First-principles data

With PBEsol+DMFT, we obtain for the neutral selenium self-interstitial in 2H-vanadium(IV) selenide (P6₃/mmc) (supercell of 24 atoms) a largest local d moment surviving at long times in the paramagnet of 0.580 Bohr magnetons and a largest instantaneous d-electron local moment of 1.920 Bohr magnetons. With PBEsol+DMFT, we obtain for Fe₂Pt₂PdMn₂Ni (C2/m) a largest local d moment surviving at long times in the paramagnet of 3.575 Bohr magnetons and a largest instantaneous d-electron local moment of 3.734 Bohr magnetons. Calculations on Sb substituting for S in CrAg3S4 (I-42m) (1 in 16) with PBEsol+DMFT yield a largest local d moment surviving at long times in the paramagnet of 1.784 Bohr magnetons and a largest instantaneous d-electron local moment of 2.460 Bohr magnetons. Calculations on ScHfMn4 (F-43m) with PBEsol+DMFT yield a largest local d moment surviving at long times in the paramagnet of 0.714 Bohr magnetons and a largest instantaneous d-electron local moment of 2.149 Bohr magnetons. With PBEsol+DMFT, we obtain for a 2D sheet of copper(II) cyanamide (Cmcm) (1L) a largest local d moment surviving at long times in the paramagnet of 0.118 Bohr magnetons, a largest instantaneous d-electron local moment of 0.637 Bohr magnetons and an effective mass enhancement of 1.295. Calculations on a substitutional gold impurity at the niobium site (12-fold site) in Nb₅Se₄ (I4/m) (1 in every 15 substituted) with PBEsol+DMFT yield a largest local d moment surviving at long times in the paramagnet of 0.139 Bohr magnetons and a largest instantaneous d-electron local moment of 1.714 Bohr magnetons. With PBEsol+DMFT, we obtain for a RhCo(001) slab (I4₁/amd) (thickness t = 12.9 Å) a largest local d moment surviving at long times in the paramagnet of 1.398 Bohr magnetons, a largest instantaneous d-electron local moment of 1.854 Bohr magnetons and an effective mass enhancement of 2.537. With PBEsol+DMFT, we obtain for a substitutional platinum impurity at the palladium site (next to 4 Mg and 8 Pd) in MgCoPd₆ (P4/mmm) (1 in every 24 substituted) a largest local d moment surviving at long times in the paramagnet of 1.851 Bohr magnetons and a largest instantaneous d-electron local moment of 1.969 Bohr magnetons.